DFT (r2SCAN) predicts that Ni23B6 (Fm-3m) has an electrons per atom (filled shells, Ni 3d) of 8.8, a band centre from the Fermi level (filled shells, Ni 3d) of -2.17 eV, an electrons per atom (filled shells, B 2p) of 2.8 and a band centre from the Fermi level (filled shells, B 2p) of -4.89 eV. DFT (r2SCAN) gives AgNiSnS4 (silver nickel tin sulfide) (Imma) an electrons per atom (filled shells, Sn 5p) of 2.0, an electrons per atom (filled shells, S 3p) of 4.7 and a band centre from the Fermi level (filled shells, S 3p) of -3.36 eV. DFT (r2SCAN) gives Ce2Fe17C3 (cerium iron carbide) (R-3m) an electrons per atom (filled shells, Ce 5d) of 2.7, a band centre from the Fermi level (filled shells, Ce 5d) of -2.83 eV, an electrons per atom (filled shells, Ce 4f) of 1.0, a band centre from the Fermi level (filled shells, Ce 4f) of -0.75 eV, an electrons per atom (filled shells, Fe 3d) of 6.7 and a band centre from the Fermi level (filled shells, Fe 3d) of -2.63 eV. r2SCAN+rVV10 gives C14H24AuKN2O6S2 (P-1) an electrons per atom (filled shells, K 3p) of 6.0, a band centre from the valence band top (filled shells, K 3p) of -11.35 eV, an electrons per atom (filled shells, Au 5d) of 9.6, a band centre from the valence band top (filled shells, Au 5d) of -2.47 eV, an electrons per atom (filled shells, C 2p) of 2.7 and a band centre from the valence band top (filled shells, C 2p) of -5.34 eV. r2SCAN+rVV10 predicts that intermetallic Cs2KScBi2 (Ibam) has an electrons per atom (filled shells, Cs 5p) of 6.0, a band centre from the valence band top (filled shells, Cs 5p) of -9.73 eV, an electrons per atom (filled shells, K 3p) of 6.0, a band centre from the valence band top (filled shells, K 3p) of -14.81 eV, an electrons per atom (filled shells, Sc 3d) of 1.6 and a band centre from the valence band top (filled shells, Sc 3d) of -0.96 eV. DFT (r2SCAN) predicts that Ag2Mg2AsO6 (C2/m) has an electrons per atom (filled shells, Ag 4d) of 9.6, a band centre from the Fermi level (filled shells, Ag 4d) of -2.98 eV, an electrons per atom (filled shells, As 4s) of 0.6, a band centre from the Fermi level (filled shells, As 4s) of -9.42 eV, an electrons per atom (filled shells, As 4p) of 1.1 and a band centre from the Fermi level (filled shells, As 4p) of -5.72 eV. r2SCAN+U predicts that NaBa4U3O12 (Im-3m) has an electrons per atom (filled shells, O 2p) of 4.8 and a band centre from the valence band top (filled shells, O 2p) of -3.22 eV. DFT (r2SCAN) gives ThIr3B2 (thorium iridium boride) (P6/mmm) an electrons per atom (filled shells, Th 6d) of 2.7, a band centre from the Fermi level (filled shells, Th 6d) of -3.70 eV, an electrons per atom (filled shells, Th 5f) of 0.7, a band centre from the Fermi level (filled shells, Th 5f) of -2.63 eV, an electrons per atom (filled shells, Ir 5d) of 7.8 and a band centre from the Fermi level (filled shells, Ir 5d) of -3.79 eV. r2SCAN+U gives Ba2CoNbO6 (barium cobalt niobium oxide) (I4/mmm) an electrons per atom (filled shells, Ba 5p) of 5.9, a band centre from the valence band top (filled shells, Ba 5p) of -10.21 eV, an electrons per atom (filled shells, Co 3d) of 6.8, a band centre from the valence band top (filled shells, Co 3d) of -4.69 eV, an electrons per atom (filled shells, Nb 4d) of 2.6 and a band centre from the valence band top (filled shells, Nb 4d) of -3.35 eV. r2SCAN+rVV10 gives C8H5NiS3Se2 (P21) an electrons per atom (filled shells, Ni 3d) of 8.5, a band centre from the valence band top (filled shells, Ni 3d) of -2.70 eV, an electrons per atom (filled shells, C 2p) of 3.1, an electrons per atom (filled shells, H 1s) of 0.7, a band centre from the valence band top (filled shells, H 1s) of -7.61 eV and an electrons per atom (filled shells, Se 4p) of 4.2. DFT (r2SCAN) gives CaNi4C (calcium nickel carbide) (P6/mmm) an electrons per atom (filled shells, Ni 3d) of 8.8, a band centre from the Fermi level (filled shells, Ni 3d) of -2.06 eV, an electrons per atom (filled shells, C 2p) of 3.6 and a band centre from the Fermi level (filled shells, C 2p) of -5.64 eV. DFT (r2SCAN) gives intermetallic LaCu4 (I4/mmm) an electrons per atom (filled shells, La 5d) of 2.4, a band centre from the Fermi level (filled shells, La 5d) of -2.58 eV, an electrons per atom (filled shells, La 4f) of 0.2, a band centre from the Fermi level (filled shells, La 4f) of -2.11 eV, an electrons per atom (filled shells, Cu 3d) of 9.8 and a band centre from the Fermi level (filled shells, Cu 3d) of -3.10 eV. DFT (r2SCAN) gives BaIn2Ge2 (barium indium germanide) (I4/mmm) an electrons per atom (filled shells, Ba 5p) of 6.0, a band centre from the Fermi level (filled shells, Ba 5p) of -14.23 eV, an electrons per atom (filled shells, In 5s) of 1.1, a band centre from the Fermi level (filled shells, In 5s) of -6.10 eV, an electrons per atom (filled shells, In 5p) of 2.2 and a band centre from the Fermi level (filled shells, In 5p) of -3.66 eV. DFT (r2SCAN) predicts that La5Ag2Sb (lanthanum silver antimonide) (I4/mcm) has an electrons per atom (filled shells, Sb 5s) of 1.5, a band centre from the Fermi level (filled shells, Sb 5s) of -9.42 eV, an electrons per atom (filled shells, Sb 5p) of 3.7 and a band centre from the Fermi level (filled shells, Sb 5p) of -2.73 eV. DFT (r2SCAN) predicts that ZnAs2O4 (P4_2/mbc) has an electrons per atom (filled shells, O 2p) of 5.1 and a band centre from the valence band top (filled shells, O 2p) of -3.53 eV. DFT (r2SCAN) predicts that Ca2PtZn3Ge4 (calcium platinum zinc germanide) (P-4m2) has an electrons per atom (filled shells, Pt 5d) of 9.1, a band centre from the Fermi level (filled shells, Pt 5d) of -3.51 eV, an electrons per atom (filled shells, Zn 3d) of 9.9, a band centre from the Fermi level (filled shells, Zn 3d) of -7.85 eV, an electrons per atom (filled shells, Ge 4s) of 1.7 and a band centre from the Fermi level (filled shells, Ge 4s) of -8.77 eV. r2SCAN+rVV10 gives Ba5Bi2Sb (barium bismuth antimonide) (Pbam) an electrons per atom (filled shells, Sb 5s) of 1.8, a band centre from the Fermi level (filled shells, Sb 5s) of -8.87 eV, an electrons per atom (filled shells, Sb 5p) of 4.9 and a band centre from the Fermi level (filled shells, Sb 5p) of -2.11 eV. DFT (r2SCAN) predicts that Sc2Ir5InB2 (scandium iridium indium boride) (P4/mbm) has an electrons per atom (filled shells, In 5p) of 2.4, a band centre from the Fermi level (filled shells, In 5p) of -4.10 eV, an electrons per atom (filled shells, B 2p) of 2.6 and a band centre from the Fermi level (filled shells, B 2p) of -5.22 eV. DFT (r2SCAN) predicts that NpIr2P2 (neptunium iridium phosphide) (P4/nmm) has an electrons per atom (filled shells, P 3p) of 3.4 and a band centre from the Fermi level (filled shells, P 3p) of -5.39 eV. DFT (r2SCAN) gives intermetallic Ca2Au6In3 (Cmmm) an electrons per atom (filled shells, Au 5d) of 9.7, a band centre from the Fermi level (filled shells, Au 5d) of -4.62 eV, an electrons per atom (filled shells, In 5s) of 1.5, a band centre from the Fermi level (filled shells, In 5s) of -5.12 eV, an electrons per atom (filled shells, In 5p) of 2.1 and a band centre from the Fermi level (filled shells, In 5p) of -3.28 eV. DFT (r2SCAN) gives intermetallic LaYCu3 (Cmcm) an electrons per atom (filled shells, Cu 3d) of 9.7 and a band centre from the Fermi level (filled shells, Cu 3d) of -3.25 eV. DFT (r2SCAN) gives Ag5PS4Br2 (Amm2) an electrons per atom (filled shells, Ag 4d) of 9.9, a band centre from the valence band top (filled shells, Ag 4d) of -2.85 eV, an electrons per atom (filled shells, P 3p) of 2.8, an electrons per atom (filled shells, S 3p) of 4.7, a band centre from the valence band top (filled shells, S 3p) of -3.16 eV and an electrons per atom (filled shells, Br 4p) of 5.6. DFT (r2SCAN) gives Ta5Ru6Ga (Immm) an electrons per atom (filled shells, Ta 5d) of 3.8, a band centre from the Fermi level (filled shells, Ta 5d) of -3.59 eV, an electrons per atom (filled shells, Ru 4d) of 7.3, a band centre from the Fermi level (filled shells, Ru 4d) of -3.48 eV, an electrons per atom (filled shells, Ga 4s) of 1.1 and a band centre from the Fermi level (filled shells, Ga 4s) of -8.15 eV. DFT (r2SCAN) predicts that CsBC3ClF9 (P2_13) has an electrons per atom (filled shells, Cs 5p) of 6.0, a band centre from the valence band top (filled shells, Cs 5p) of -5.32 eV, an electrons per atom (filled shells, B 2p) of 2.1, a band centre from the valence band top (filled shells, B 2p) of -3.13 eV, an electrons per atom (filled shells, C 2p) of 1.6 and a band centre from the valence band top (filled shells, C 2p) of -6.60 eV. DFT (r2SCAN) gives Ag6AuBi (P4/mmm) an electrons per atom (filled shells, Bi 6p) of 3.8 and a band centre from the Fermi level (filled shells, Bi 6p) of -3.36 eV. r2SCAN+rVV10 predicts that BiNi2Te3 (bismuth nickel telluride) (P-3m1) has an electrons per atom (filled shells, Bi 6s) of 1.9, a band centre from the Fermi level (filled shells, Bi 6s) of -11.05 eV, an electrons per atom (filled shells, Bi 6p) of 3.1, a band centre from the Fermi level (filled shells, Bi 6p) of -3.13 eV, an electrons per atom (filled shells, Ni 3d) of 8.9 and a band centre from the Fermi level (filled shells, Ni 3d) of -2.43 eV. DFT (r2SCAN) predicts that Li2O (lithium oxide) (P4_2/mnm) has an electrons per atom (filled shells, O 2p) of 5.5 and a band centre from the valence band top (filled shells, O 2p) of -1.14 eV. DFT (r2SCAN) gives intermetallic Ti2Mn (Cmcm) an electrons per atom (filled shells, Ti 3d) of 3.0, a band centre from the Fermi level (filled shells, Ti 3d) of -1.54 eV, an electrons per atom (filled shells, Mn 3d) of 6.0 and a band centre from the Fermi level (filled shells, Mn 3d) of -1.48 eV. DFT (r2SCAN) gives intermetallic Sr2Pt3GaAl4 (P-4m2) an electrons per atom (filled shells, Al 3p) of 2.2 and a band centre from the Fermi level (filled shells, Al 3p) of -3.26 eV. r2SCAN+rVV10 predicts that Ca2LaSb2 (calcium lanthanum antimonide) (P-3m1) has an electrons per atom (filled shells, La 5d) of 2.2, an electrons per atom (filled shells, La 4f) of 0.1, a band centre from the Fermi level (filled shells, La 4f) of -1.97 eV, an electrons per atom (filled shells, Sb 5s) of 1.6, a band centre from the Fermi level (filled shells, Sb 5s) of -9.55 eV and an electrons per atom (filled shells, Sb 5p) of 4.5. r2SCAN+rVV10 predicts that CsPbHgBr3 (C2/m) has an electrons per atom (filled shells, Cs 5p) of 6.0, a band centre from the valence band top (filled shells, Cs 5p) of -7.64 eV, an electrons per atom (filled shells, Pb 6s) of 2.0, a band centre from the valence band top (filled shells, Pb 6s) of -6.99 eV, an electrons per atom (filled shells, Pb 6p) of 1.4 and an electrons per atom (filled shells, Hg 5d) of 10. r2SCAN+U gives Nd3Ti4O12 (neodymium titanium oxide) (Pnma) an electrons per atom (filled shells, Nd 5d) of 1.2, a band centre from the valence band top (filled shells, Nd 5d) of -5.27 eV, an electrons per atom (filled shells, Ti 3d) of 2.0, a band centre from the valence band top (filled shells, Ti 3d) of -5.24 eV, an electrons per atom (filled shells, O 2p) of 4.9 and a band centre from the valence band top (filled shells, O 2p) of -4.68 eV.